1. HgxMg1−xS (x = 0.625)/CdS1−xSex (x = 0.75) (substrate: InP(110)): HSE06 + spin-orbit coupling electron barrier from the first layer into the second 0.323 eV, hole barrier from the first layer into the second -0.349 eV, theoretical first layer's gap 1.495 eV, theoretical second layer's gap 1.469 eV
2. β-(AlxGa1−x)2O3 (x = 0.75)/β-Al0.5In0.25Ga1.25O3 (substrate: β-Al1.25In0.25Ga0.5O3(001)): a dielectric-dependent hybrid + spin-orbit coupling (remark: this method failed a lab check: barrier for holes) hole barrier from the first layer into the second -0.370 eV
3. Ti3SiC2 on InGaP2(001): r2SCAN interface energy -0.92 J/m²
4. VN on a Ge(110) substrate: r²SCAN with HSE06 band edges (remark: this method failed its lab check) electron barrier 0.76 eV, hole barrier -0.11 eV
5. bilayer with WTe2 on top of MoTeS: r²SCAN+rVV10 with HSE06 band edges (remark: unreliable, as it has next to no gap) electron barrier from the lower sheet into the upper 1.005 eV
6. I4/mcm V5Si3(110) contact to P-3m1 Mg3Sb2(0001): r²SCAN+rVV10 with HSE06 band edges (remark: this method failed a lab check: a barrier's change between two metals on one substrate) electron barrier -0.29 eV, hole barrier 0.81 eV
7. GaSb/In0.9375Al0.0625As0.9375Sb0.0625 (substrate: GaSb(001)): HSE06 + spin-orbit coupling electron barrier from the first layer into the second -0.800 eV, hole barrier from the first layer into the second 0.509 eV, theoretical first layer's gap 0.589 eV, theoretical second layer's gap 0.298 eV
8. monolayer GeSe on ZrN(100): r²SCAN+rVV10 with HSE06 band edges (remark: this method failed a lab check: a barrier's change between two contacts, against spectra) electron barrier 0.199 eV, hole barrier 1.671 eV
9. LaZn5 on Ge(001): r²SCAN with HSE06 band edges (remark: this method failed its lab check) electron barrier 0.41 eV, hole barrier 0.25 eV
10. Fm-3m ThN(100)/P6_3mc BeO(10-10) stack: r²SCAN+rVV10 (remark: this method failed a lab check: work of separation) work of separation 1.03 J/m²
11. P6_3/mmc Pm(0001)/Pnma YF3(111) stack: r²SCAN+rVV10 (remark: this method failed a lab check: work of separation) work of separation 1.17 J/m²
12. Pnma Sb2Se3(100)/P2_13 RuSi(110) junction: r²SCAN+rVV10 with HSE06 band edges valence offset (film less substrate) -0.45 eV, conduction offset (film less substrate) 0.19 eV
13. VRh3 on GaN(10-10): r²SCAN with HSE06 band edges (remark: this method failed its lab check) electron barrier 0.88 eV, hole barrier 2.27 eV
14. F-43m CuI(110)/F-43m CdSe(110) junction: HSE06 (remark: not checked against measurements) valence offset (film less substrate) 0.87 eV, conduction offset (film less substrate) 2.03 eV
15. crystalline Mo3WC4 on an a-HfO2 substrate: r2SCAN (remark: a learned potential made the glass) work function of the parted electrode 4.149 eV, unrelaxed work of separation 1.374 J/m²
16. a-Ta0.7Zr0.3O2.35 in contact with Ge: dielectric-dependent PBE0 (remark: a learned potential made the glass; this method failed its lab check) theoretical insulator gap 5.543 eV
17. Pnma IrSi(101)/R-3c LaAlO3(11-20) stack: r²SCAN+rVV10 (remark: this method failed a lab check: work of separation) work of separation 1.65 J/m²
18. Fm-3m ZrO2(110)/Fm-3m Ni(110) stack: r²SCAN+rVV10 (remark: this method missed its lab check) electronic permittivity of the film along the normal 5.33
19. Au(100)/WSi2N4 monolayer contact: r²SCAN+rVV10 with HSE06 band edges (remark: this method failed a lab check: a barrier's change between two contacts, against spectra) electron barrier 1.498 eV, hole barrier 1.196 eV
20. Cr3Ge on Ge(111): r²SCAN with HSE06 band edges electron barrier 0.61 eV, hole barrier 0.04 eV
21. crystalline Ti3Nb on an a-Al2O3 substrate, with 4.5 interfacial O atoms per nm²: r2SCAN (remark: a learned potential made the glass; this method failed its lab check) effective work function 4.025 eV
22. PtSi on a Si(100) substrate, with interfacial P: r2SCAN interface energy 0.60 J/m²
23. R3m ZrCl2(0001)/R-3 MgTiO3(0001) junction: r²SCAN+rVV10 with HSE06 band edges valence offset (film less substrate) 2.21 eV, conduction offset (film less substrate) -1.69 eV
24. P4/nmm SrTiN2(001) on F-43m BP(100): r²SCAN+rVV10 shortest distance across 1.41 Å, interface dipole -2.71 eV